Computed values

* Fe4Pt2Pd2Ni, (100) film, about 11 Å thick (on the ordered crystal's own axes), with Ag for the outermost Pd: HSE06 net magnetization 1.67 μ_B/atom
* CuSbS3 (space group C2/m): GGA-PBEsol formation energy -0.04 eV atom⁻¹
* Pd3AgTe (space group P21/m), (010) surface, 4.7 Å film: HSE06 electronic density of states near the Fermi level (within about 0.2 eV) 0.391 states/eV per atom
* (0001) Mo2Ta5 surface (space group R-3m), 13.0 Å film: GGA-PBEsol surface energy σ 3.51 J/m2
* ordered Ca4Mg0.5Zn2.5 (space group Amm2): GGA-PBEsol calculated energy band gap 0.00 eV
* aluminium sulfide (space group I4_1md): PBE0 calculated energy band gap 4.96 eV; vs measured: Al2S3 (wurtzite): band gap = 4.1 eV (298 K)
* Li2CdSiTeSe3 (space group Cm): GGA-PBEsol polycrystalline longitudinal sound velocity 3.516 km/s, vt (polycrystal) 1.774 km/s, elastic-constant Debye temperature TD 203.1 K
* (10-10) Ag2PtMg6 surface (space group P-3m1), 12.2 Å film: r²SCAN surface energy σ 0.95 J/m2
* TiCu2 (space group P6/mmm), (10-10) surface, 3.6 Å film: HSE06 E_vac − EF 4.72 eV
* (010) Cu2SiSeTe2 surface (space group Cmc2_1), 10.5 Å film: HSEsol calculated lowest direct band-gap energy E_dir 0.502 eV
* (010) InPt2SrSb surface (space group P2_1/m), 6.8 Å film: r²SCAN+SOC E_vac − EF 3.83 eV
* NiPdMg2 (space group P4/mmm): GGA-PBEsol unit-cell parameter a 4.186 Å, lattice parameter c 3.336 Å